Computed values

ZrNbSi2 (R-3m), (11-20) surface, 5.6 Å film | PBE | E_surf: 1.86 J m-2
SnMoS4 (P-6m2), substitutional indium impurity at the tin site (In_{Sn}), 25% In substitution | LDA (remark: doubtful) | total magnetic moment per cell: 0.000 μ_B | maximum local spin moment: 0.000 μ_B
LiTi2O4 (I41/amd), neutral titanium vacancy defect (Vac_{Ti}), 28 atoms/cell | GFN1-xTB (tight binding) | electronic DOS in a window of about ±0.4 eV centered on the Fermi energy: 0.001 states/eV per atom
BiSbSe3 (R3m), two-dimensional structure, 1L | SevenNet-0+D3(BJ) (machine-learned potential) | E_form: -0.29 eV/atom
(10-10) hcp Ru surface, d_slab = 11.8 Å | PET-OMat-S (machine-learned potential) | E_surf: 2.83 J m-2
SrTiNi2Sb2 (R3m), neutral nickel-on-antimony antisite (Ni_{Sb}) (4-fold site), 24-atom cell, chemical potentials of the pure elements | MACE-MPA-0 (machine-learned potential) | formation enthalpy: 2.51 eV
Co2C (Pnnm), (100) surface, 8.6 Å film | PBEsol | electronic DOS in a window of about ±0.2 eV centered on the Fermi energy: 0.956 states/eV per atom | spin polarization P close to the Fermi level: -49.18 % | maximum local spin moment: 0.860 μ_B
(100) TiSi surface (Cmmm), d_slab = 7.2 Å | PBEsol | work function φ: 3.96 eV
Ga2LuAlO6 (R3) | MACE-MPA-0 (machine-learned potential) | mean atomic volume: 10.5 A^3/atom
(11-20) Nb2CN surface (R-3m), d_slab = 9.4 Å | PBE (remark: doubtful: it includes the strain energy of another functional's geometry) | E_surf: 2.59 J m-2
Sn2S3Se (Pmc21) | PBE+D3(BJ) | mean atomic volume: 23.3 A^3/atom
(11-20) InAlPAs surface (R3m), d_slab = 10.2 Å | PBEsol | ⟨d_NN⟩: 2.430 angstrom | slab thickness between the outermost nuclei: 9.079 angstrom | separation of the closest pair of atoms: 2.327 angstrom